Calculated properties

We ran r²SCAN with a full core hole on an O atom (neighbours Ga at 1.84 Å (which has 5 O), Zn at 1.87 Å (4 O), Zn at 1.89 Å (4 O)) in In-Ga-Zn oxide (amorphous, 2:1:1 metal atomic ratio) (sample 6, generated by quenching, no defect introduced, smeared by 1 eV, energy axis anchored to the peak position measured for ZnO) (remark: such values missed their lab check; a learned potential made the glass) and found that its oxygen K-edge XAS onset (0.25 Mb cross-section threshold) is 532.73 eV, its O K-edge absorption centroid position in the 528–548 eV window is 538.94 eV, its O K-edge NEXAFS peak position (1st of 3) is 534.9 eV, its energy position of oxygen K-edge XANES peak 2 of 3 is 537.4 eV and its photon energy at the 3rd of 3 O K-edge absorption maxima is 542.2 eV.
We ran r²SCAN with a full core hole on an O atom (neighbours Ga at 1.85 Å (which has 4 O), In at 2.09 Å (6 O), In at 2.14 Å (5 O)) in a-In-Ga-O (cation ratio In:Ga = 1:2) (sample 1, generated by quenching, no defect introduced, smeared by 1 eV, energy axis anchored to the peak position measured for ZnO) (remark: such values missed their lab check; a learned potential made the glass) and found that its oxygen K-edge XAS onset (0.25 Mb cross-section threshold) is 532.17 eV, its O K-edge absorption centroid position in the 528–548 eV window is 538.42 eV, its O K-edge NEXAFS peak position (1st of 3) is 533.5 eV, its energy position of oxygen K-edge XANES peak 2 of 3 is 537.0 eV and its photon energy at the 3rd of 3 O K-edge absorption maxima is 545.6 eV.
We ran r²SCAN with a full core hole on an O atom (neighbours Zn at 2.02 Å (which has 4 O), Zn at 2.06 Å (4 O), Zn at 2.07 Å (4 O), Zn at 2.11 Å (4 O), Zn at 2.16 Å (5 O)) in a-In-Zn-O (cation ratio In:Zn = 1:5) (sample 5, generated by quenching, no defect introduced, smeared by 1 eV, energy axis anchored to the peak position measured for ZnO) (remark: such values missed their lab check; a learned potential made the glass) and found that its oxygen K-edge XAS onset (0.25 Mb cross-section threshold) is 532.34 eV, its O K-edge absorption centroid position in the 528–548 eV window is 538.29 eV, its O K-edge NEXAFS peak position (1st of 2) is 534.8 eV and its energy position of oxygen K-edge XANES peak 2 of 2 is 544.8 eV.
When an O atom (neighbours Zn at 1.93 Å (which has 4 O), Zn at 1.97 Å (4 O), In at 2.15 Å (5 O), In at 2.24 Å (6 O)) in a-In-Zn-O (cation ratio In:Zn = 1:3) (sample 6, generated by quenching, no defect introduced, smeared by 1 eV, energy axis anchored to the peak position measured for ZnO) is calculated with r²SCAN with half a core hole (remark: such values missed their lab check; a learned potential made the glass), the oxygen K-edge XAS onset (0.25 Mb cross-section threshold) is 532.21 eV, the O K-edge absorption centroid position in the 528–548 eV window is 538.37 eV, the O K-edge NEXAFS peak position (1st of 3) is 535.4 eV, the energy position of oxygen K-edge XANES peak 2 of 3 is 536.9 eV and the photon energy at the 3rd of 3 O K-edge absorption maxima is 546.1 eV.